First-principles data

With HSE, we obtain for ZnSnSb2 (I-42d) (-3% biaxial strain in the (110) plane) an ε⊥ (normal to the (110) plane) of 2.023 %.
With r²SCAN, we obtain for HfZr2Mg3 (I4/mmm) (-3% biaxial strain in the (110) plane) an ε⊥ (normal to the (110) plane) of 5.058 %.
Calculations on Mn3AuN (P-4m2) (-1.5% biaxial strain in the (110) plane) with r²SCAN yield an ε⊥ (normal to the (110) plane) of 1.216 %.
Calculations on Y4Rh3Pt (P4/mmm) (+3% biaxial strain in the (110) plane) with r²SCAN yield an ε⊥ (normal to the (110) plane) of -2.887 %.